We ran rigid-ion Morse (force field) on thortveitite-type Sc2Ge2O7 (space group C2/m) (+1.5% biaxial strain in the (100) plane) and found that its softest optical mode frequency at q = 0 (negative if unstable) is 120.8 cm^-1.
When Cd2La2CuAgP4 (space group Cm) is calculated with MACE-MPA-0 (machine-learned potential), the softest optical mode frequency at q = 0 (negative if unstable) is 59.29 cm^-1.
When the strontium calcium antimonide SrCaSb (space group I4/mmm) (pressurized to 4 GPa) is calculated with BEEF-vdW, the softest optical mode frequency at q = 0 (negative if unstable) is 64.95 cm^-1.
When KCO2H (space group Cmcm) is calculated with r²SCAN, the softest optical mode frequency at q = 0 (negative if unstable) is 74.89 cm^-1, the average ε∞ is 2.184 and the polarization-averaged long-wavelength refractive index is 1.478.
We ran HSE06 on the barium gold zinc arsenide Ba3Au2Zn2As4 (space group P-3m1) and found that its softest optical mode frequency at q = 0 (negative if unstable) is 35.11 cm^-1.
When the titanium copper boride TiCuB (space group Cmcm) (-2.25% biaxial (001) strain at constant perpendicular cell length) is calculated with PBEsol, the softest optical mode frequency at q = 0 (negative if unstable) is 199.2 cm^-1.
When Ti6SeO5 (space group P-62m) (-2% (10-10) biaxial strain) is calculated with CHGNet 0.3.0 (machine-learned potential), the softest optical mode frequency at q = 0 (negative if unstable) is 25.19 cm^-1.
We ran r²SCAN on AlB4N5 (space group R3m) and found that its softest optical mode frequency at q = 0 (negative if unstable) is 183.8 cm^-1, its isotropic average of the lattice thermal conductivity tensor at room temperature is 193.6 W m⁻¹ K⁻¹, its basal-plane (⊥ c) lattice thermal conductivity at room temperature is 250.9 W m⁻¹ K⁻¹ and its κl,avg (300 K, no isotope scattering) is 236.0 W m⁻¹ K⁻¹.
We ran PET-OMAD-S (machine-learned potential) on MgSc2HfN4 (space group P2/m) (+2% uniaxial strain along [100]) and found that its softest optical mode frequency at q = 0 (negative if unstable) is 122.6 cm^-1.
We ran rVV10 on InSbS3 (space group Pmn21) (with the lattice vectors of BiSbS3) (remark: doubtful: a control may not isolate what it is meant to, or may not be quite as described) and found that its softest optical mode frequency at q = 0 (negative if unstable) is -45.01 cm^-1.
We ran r2SCAN+D3(BJ) on MgCaAsCl (space group R-3m) (pressurized to 6 GPa) and found that its softest optical mode frequency at q = 0 (negative if unstable) is 95.45 cm^-1.
We ran PBEsol on SrMn2Sb2 (space group P-3m1) (-1% biaxial strain in the (0001) plane) (remark: not the ground state) and found that its softest optical mode frequency at q = 0 (negative if unstable) is 39.66 cm^-1.